First-principles data

Compound; Space group; Case; Functional; Energy relative to the R3m order with 50% unlike pairs [meV/atom]
TiSi3O8; #166; R-3m order with 50% unlike pairs; GGA-PBEsol; 0.256